Computed values

Task: estimate the HSE06 result for tetragonal KNa₂CuO₂ in I4mm, No. 107.
Answer: theoretical band-gap energy 3.34 eV

Task: estimate the PBE result for MnSn2O6 in P42/mnm.
Answer: density 6.22 g/cm³, energy relative to competing phases 48 meV atom⁻¹ and cohesive energy (E_coh) 4.81 eV per atom

Q: What does a learned potential, which relaxed it where DFT didn't give for hexagonal W₃Co₃B₂P in P6̄2m, No. 189?
A: The equilibrium volume predicted by a machine-learned interatomic potential is 10.83 Å³/atom, the formation energy from geometry optimization with a machine learning interatomic potential alone is -0.317 eV per atom and the energy above hull (E_hull) from relaxation with only a machine learning interatomic potential is 96 meV atom⁻¹.

Q: What does r2SCAN give for Na2MnO2 in P-1?
A: The volume per atom is 13.7 Å³/atom.

Task: estimate the HSE06 result for monoclinic Sr₂HgWO₆ in P2₁/c, No. 14.
Answer: theoretical band-gap energy 3.18 eV

Q: What does r2SCAN give for Yb3YMg3Al in R-3m?
A: The bulk modulus K is 39 GPa.

Task: estimate the r2SCAN+rVV10 result for tetragonal Li₃Mn₂AsTe₂ in P4/nmm, No. 129.
Answer: E_f -0.83 eV per atom

Q: What does r2SCAN give for tetragonal LaZrSi in P4/nmm, No. 129?
A: The E_f is -0.65 eV per atom.

Task: estimate the DD-r2SCANH result for orthorhombic NaBF₄ in P2₁2₁2₁, No. 19.
Answer: excess of the smallest direct bandgap over the fundamental bandgap at the DD-r2SCANH level 0.00 eV

Q: What does r2SCAN+rVV10 give for tetragonal Lu₂HO₂F in P4₂mc, No. 105?
A: The density is 9.44 g/cm³, the energy relative to competing phases is 54 meV atom⁻¹ and the cohesive energy (E_coh) is 6.32 eV per atom.

Task: estimate the PBE result for WSe2 in R3m.
Answer: net spin moment 0.00 μ_B/atom

Task: estimate the HSE06 result for TiSiO4 in P3121.
Answer: theoretical direct gap Eg^dir 6.17 eV